The etch step (*Si)GeCl3 + *Si-Cl → *Si-*Si + GeCl4(g), where the two that stay were already bonded before the step (GeCl4 leaving, with a neighbour's Cl; once the site has reacted with 2 HCl) on (2×1)-reconstructed Si0.5Ge0.5(100) surface with each dimer atom terminated by one chlorine atom (at the Ge that starts bonded to Cl at 2.15, Cl at 2.16, Cl at 2.16 and Si at 2.45 Å, whose 2.45 Å bond breaks, 1.22 nm² cell) was studied in HSE06-D3(BJ)//r2SCAN+rVV10 (remark: r2SCAN+rVV10 missed its lab check on barriers; a higher saddle may lie on the way; includes the strain of a crowded layer; its electronic state is in doubt; may include the relief of strain in an etched pit; one random arrangement of the alloy; the saddle covers only part of the step), where its E(TS) − E(adsorbed products) equals 0.36 eV.
The etch step (*O)SiF3 + H2O(g) + H2O(g) → *OH + H2O(g) + SiF3(OH)(g) (H2O breaking the last Si-O back bond, with a second H2O as the proton's relay; once the site has reacted with 2 HF) on (101) surface of α-cristobalite SiO2 with a single-silanol density of 4.9 nm⁻² (1.63 nm² cell) was studied in HSE06-D3(BJ)//r2SCAN+rVV10 with a ωB97M-V cluster correction (remark: r2SCAN+rVV10 missed its lab check on barriers; a higher saddle may lie on the way; the saddle covers only a later part of the step; the saddle covers only part of the step), where its E(TS) − E(adsorbed products) equals 0.73 eV.
Within rev-vdW-DF2//r2SCAN+rVV10, the etch step (*Si)Si(OH)3 + HF(g) → *SiH + SiF(OH)3(g) (HF breaking the last Si-Si back bond; once the site has reacted with 2 H2O) on Si(110):H (1 H per top Si) (1.25 nm² cell) (remark: r2SCAN+rVV10 missed its lab check on barriers; may include the relief of strain in an etched pit) is found to have an E(TS) − E(adsorbed products) of 4.09 eV.
Within rev-vdW-DF2//r2SCAN+rVV10, the etch step *Hf + *OH + HF(g) + H2O(g) → *Hf-F + H2O(g) + H2O(g) (HF turning OH into H2O, with H2O as the proton's relay) on aminated monoclinic HfO2(001), with 3.8 bridging NH2 and 3.8 bridging OH per nm² (1.06 nm² cell) (remark: not checked against measurements; a barrierless path may exist; other bonds change too; the path doesn't form the gaseous product; the surface is metastable, as it has a lower form) is found to have a reverse reaction barrier with the products still adsorbed of 0.73 eV.